Computed values

* AgAu2Pt [F-43m]: PBEsol lowest optical phonon frequency at Γ (imaginary shown as negative) 95.10 cm⁻¹
* ordered Cd0.25Hg0.25Zn0.5S [P3m1], -3% equibiaxial strain in (0001): PBE hole conductivity effective mass (directional harmonic mean) 0.304 m_0, strain energy E_s 14.21 meV per atom, direction-averaged in-plane stress σ_ip (positive for tension) -3.229 GPa
* InI, sheet, +0.5% uniaxial strain in its plane, at right angles to a shortest lattice vector: LDA (remark: doubtful) hole conductivity effective mass (directional harmonic mean) 0.225 m_0
* MgZnO2 [R-3m]: r²SCAN+D4 volume 9.4 Å³/atom
* Ti2PdNiSi4 [Pm], +1.2% uniaxial strain along [001]: PET-OMat-S (machine-learned potential) volume 14.3 Å³/atom
* delafossite InAgO2, in the LuAgO2 lattice: r2SCAN (remark: doubtful) hole conductivity effective mass (directional harmonic mean) 1.901 m_0
* face-centered cubic tantalum: SCAN density of states within about 0.2 eV of the Fermi energy 1.130 states/eV per atom, ⟨v_F⟩ 6.023 10⁵ m/s
* Ta3Mo3N4 [P4mm], +6.75% shear strain between [001] and [110]: revPBE density of states within about 0.2 eV of the Fermi energy 0.320 states/eV per atom